{"formula": "KNaZnCdSbP", "sg": "P3m1", "xc": "DFT (r2SCAN)", "electron effective mass [m_0]": 0.09}
{"formula": "BeHg2SSe2", "sg": "Imm2", "xc": "LMBJ", "electron effective mass [m_0]": 0.13}
{"formula": "LiNCO", "sg": "R3m", "xc": "vdW-DF-cx", "electron effective mass [m_0]": 0.65}
{"formula": "SrSnTi2O6", "sg": "R3", "case": "at 4 gigapascals", "xc": "WC", "remark": "doubtful", "electron effective mass [m_0]": 3.39}
{"formula": "ZnBr3", "sg": "C2", "xc": "vdW-DF2", "remark": "doubtful: it relaxed to a cell whose proportions differ from the given one's by over 8%", "electron effective mass [m_0]": 1.77}
{"formula": "monoclinic scandium oxyfluoride", "case": "biaxially strained by +2% in the (001) plane", "xc": "DFT (r2SCAN)", "electron effective mass [m_0]": 2.72}
{"formula": "CdBiAsO5", "sg": "P-1", "case": "+3% equibiaxial strain in (001), other strain components zero", "xc": "DFT (r2SCAN)", "electron effective mass [m_0]": 1.12}
{"formula": "CsMg2Cd2As3", "sg": "Pmmm", "xc": "v2-sregTM", "electron effective mass [m_0]": 0.12}